Simulation summary

Ca$_{2}$ScWO$_{6}$ (P2$_{1}$/c) / r2SCAN+U / hole effective mass at 10° from the c* axis: 2.0 m₀ / effective hole mass parallel to b: 2.9 m₀ / hole effective mass at 10° from the a axis: 6.8 m₀
Sb2O3 (C2/m) / r2SCAN+rVV10 / effective hole mass parallel to b: 0.44 m₀ / effective mass of holes at an angle of 26° to [101]: 1.8 m₀ / effective mass of holes at an angle of 21° to [10$\bar{1}$]: 7.4 m₀
ordered Rb$_{0.5}$K$_{0.5}$Br (P4/mmm) / r2SCAN+rVV10 / m$_{h}$* (ab plane): 2.7 m₀ / hole mass parallel to the c-axis: 3.6 m₀
RbAgAl$_{2}$Cl$_{8}$ (P$\bar{3}$) / r2SCAN+rVV10 / m$_{h}$* (ab plane): 6.1 m₀ / hole mass parallel to the c-axis: 15 m₀
ordered Na$_{1.5}$Li$_{0.5}$CeO$_{3}$ (C2/m) / r2SCAN / hole effective mass at 13° from the a axis: 1.9 m₀ / effective hole mass parallel to b: 3.5 m₀ / hole effective mass at 13° from the c* axis: 7.5 m₀
Sr$_{2}$InMoO$_{6}$ (P2$_{1}$/c) / r2SCAN+U / m$_{h}$* (13° from a*): 3.0 m₀ / effective hole mass parallel to b: 3.7 m₀ / hole effective mass at 13° from the c axis: 14 m₀
Pu2H4Se (R-3m) / r2SCAN / m$_{h}$* (ab plane): 6.0 m₀ / hole mass parallel to the c-axis: 14 m₀
MnGa$_{2}$TeO$_{8}$ (Cmmm) / r2SCAN+U / hole mass along the a-axis: 1.3 m₀ / effective hole mass parallel to b: 2.1 m₀ / hole mass parallel to the c-axis: 2.4 m₀
C$_{7}$H$_{7}$BN$_{2}$O (P2$_{1}$/c) / r2SCAN+rVV10 / hole mass along the a-axis: 1.5 m₀ / effective hole mass parallel to b: 3.1 m₀ / effective mass of holes along c*: 42 m₀
CsTlCO3 (C2/m) / r2SCAN / hole effective mass at 13° from the c* axis: 4.5 m₀ / effective hole mass parallel to b: 4.8 m₀ / hole effective mass at 13° from the a axis: 21 m₀
tetragonal Na2LiAsS4 (I-42m, tetragonal) / r2SCAN / m$_{h}$* (ab plane): 1.3 m₀ / hole mass parallel to the c-axis: 2.2 m₀
KSn$_{3}$As$_{3}$ (Pnma) / r2SCAN+rVV10 / hole mass parallel to the c-axis: 0.27 m₀ / effective hole mass parallel to b: 0.52 m₀ / hole mass along the a-axis: 1.1 m₀
Bi(SO3)F (P21/m) / r2SCAN / hole effective mass along a*: 1.1 m₀ / hole mass parallel to the c-axis: 3.5 m₀ / effective hole mass parallel to b: 4.3 m₀
NaZn(OH)$_{3}$·3H$_{2}$O (P$\bar{1}$) / r2SCAN+rVV10 / hole effective mass at 21° from the a axis: 2.7 m₀ / effective mass of holes at an angle of 3° to [110]: 6.0 m₀
KLi2Pu2O7 (C2/m) / r2SCAN / effective hole mass parallel to b: 1.7 m₀ / hole mass parallel to the c-axis: 7.1 m₀
RaCoCm2S5 (I4/mcm) / r2SCAN / m$_{h}$* (ab plane): 0.72 m₀ / hole mass parallel to the c-axis: 1.3 m₀
InSbF6 (C2/m) / r2SCAN / effective hole mass parallel to b: 0.89 m₀ / hole mass parallel to the c-axis: 1.1 m₀ / hole effective mass along a*: 6.4 m₀
Ag$_{2}$BeSiSe$_{4}$ (I$\bar{4}$) / r2SCAN / m$_{h}$* (ab plane): 0.96 m₀ / hole mass parallel to the c-axis: 1.4 m₀
gadolinium orthosilicate (C2/c) / r2SCAN / hole effective mass at 2° from the c axis: 1.7 m₀ / effective hole mass parallel to b: 20 m₀
Na$_{2}$HgOBr$_{2}$ (Cmcm) / r2SCAN+rVV10 / hole mass along the a-axis: 4.7 m₀ / hole mass parallel to the c-axis: 5.0 m₀ / effective hole mass parallel to b: 5.2 m₀
TiF4 (P21/c) / r2SCAN+rVV10 / effective hole mass parallel to b: 8.4 m₀ / effective mass of holes at an angle of 9° to [10$\bar{1}$]: 12 m₀ / effective mass of holes at an angle of 24° to [101]: 22 m₀
Ca3Tm2UN6 (C2/m) / r2SCAN / hole effective mass at 9° from the a axis: 3.3 m₀ / hole effective mass at 9° from the c* axis: 4.0 m₀ / effective hole mass parallel to b: 6.1 m₀
PbMgZnF$_{6}$ (P$\bar{3}$1c) / r2SCAN / m$_{h}$* (ab plane): 1.5 m₀ / hole mass parallel to the c-axis: 1.1 m₀
KAc2NbO6 (C2/m) / r2SCAN / effective hole mass parallel to b: 2.9 m₀ / hole effective mass at 3° from the a axis: 5.5 m₀ / hole effective mass at 3° from the c* axis: 38 m₀